Simulation summary

When the (010) surface of CoFe2 in Cmmm (5.9 Å film) is calculated with DFT-LDA, the net magnetization is 2.29 μ_B/atom. We ran DFT (PBEsol) on FePtNi (11-20) in P3m1, no. 156 (thickness t = 4.0 Å) and found that its net magnetization is 1.38 μ_B/atom. When NaLiCr2F8 in Immm is calculated with HSEsol, the net magnetization is 0.50 μ_B/atom. When a 2D sheet of CdMnCl4 in P2/m, no. 10 (2 layers thick) is calculated with r2SCAN+rVV10, the net magnetization is 0.83 μ_B/atom. When Fe2Ni in P-3m1 is calculated with DFT (PBE), the net magnetization is 1.87 μ_B/atom. We ran DFT (PBEsol) on FeMn in Pm-3m, no. 221 and found that its net magnetization is 1.52 μ_B/atom. We ran DFT (PBEsol) on GdScO3 in Pnma and found that its net magnetization is 1.40 μ_B/atom. We ran WC on CoPd2Ni3 (010) in Amm2, no. 38 (thickness t = 3.7 Å) and found that its net magnetization is 0.84 μ_B/atom. We ran rev-vdW-DF2 on HfCoSi (110) in F-43m, no. 216 (thickness t = 10.2 Å) and found that its net magnetization is 0.00 μ_B/atom. We ran r2SCAN meta-GGA on Fe3CoNi2 in C2/m and found that its net magnetization is 1.92 μ_B/atom. We ran DFT (PBE) on the (001) surface of bcc Fe in Im-3m (14.2 Å film) and found that its net magnetization is 2.44 μ_B/atom. We ran DFT-LDA on a sheet of MnFeSSe in Pmm2 (2 layers) (remark: doubtful: the cells may be in different spin or electronic states, so their differences needn't come from the stated change) and found that its net magnetization is 0.25 μ_B/atom. When K2MgNiF6 in P4/mmm, no. 123 is calculated with optB86b-vdW+U, the net magnetization is 0.20 μ_B/atom. We ran DFT (PBEsol) on ThFePb in P-62m, no. 189 and found that its net magnetization is 0.23 μ_B/atom. We ran r2SCAN meta-GGA on Ba2LaRuO6 in R-3 and found that its net magnetization is 0.30 μ_B/atom. When the (100) surface of RbMnSb in P4/nmm (6.9 Å film) is calculated with DFT (PBEsol) (remark: not the ground state), the net magnetization is 1.00 μ_B/atom. We ran DFT (PBEsol) on CoCuAl2 in P4/mmm, no. 123 and found that its net magnetization is 0.08 μ_B/atom. When HfTiVN3 (010) in Imm2, no. 44 (thickness t = 6.5 Å) is calculated with optB88-vdW (remark: doubtful), the net magnetization is 0.00 μ_B/atom. When CoIr in P4/mmm, no. 123 is calculated with r2SCAN meta-GGA, the net magnetization is 0.88 μ_B/atom. When MnFeNi (110) in I4mm, no. 107 (thickness t = 3.4 Å) is calculated with DFT (PBEsol), the net magnetization is 2.41 μ_B/atom. We ran DFT (PBEsol) on the (110) surface of MnCo3 in P4/mmm (7.9 Å film) and found that its net magnetization is 2.05 μ_B/atom. When FeMoSi2 in P21, no. 4 is calculated with r2SCAN meta-GGA, the net magnetization is 0.45 μ_B/atom. We ran DFT (PBE) on NiPd2Co in P-6m2 and found that its net magnetization is 0.82 μ_B/atom. When a (0001) film of Ti3In (about 7 Å thick, with Ga for the outermost In) is calculated with DFT (PBEsol), the net magnetization is 0.52 μ_B/atom. When FeCoNi2 in Pmmm, no. 47 is calculated with PW91, the net magnetization is 1.42 μ_B/atom. We ran DFT (PBE) on fcc nickel and found that its net magnetization is 0.65 μ_B/atom. Experiment gives Ni (Fm-3m) a saturation moment per atom of 0.605 μB. We ran DFT (PBEsol) on a (10-10) slab of potassium hexafluororhodate(IV) (roughly 10 Å in thickness, outermost K sites occupied by Cs) and found that its net magnetization is 0.11 μ_B/atom. We ran r2SCAN meta-GGA on cerium hexaboride in Pm-3m, no. 221 and found that its net magnetization is 0.14 μ_B/atom. When the (100) surface of Ni2MnGa in I4/mmm (3.8 Å film) is calculated with DFT (PBE), the net magnetization is 1.15 μ_B/atom. We ran DFT-LDA on cobalt aluminide in R-3m, no. 166 and found that its net magnetization is 0.25 μ_B/atom. We ran DFT (PBEsol) on Mn2AlB2 MAB phase in Cmmm and found that its net magnetization is 0.12 μ_B/atom. When the (0001) surface of VGe2 in P6222 (10.9 Å film) is calculated with DFT (PBEsol), the net magnetization is 0.22 μ_B/atom.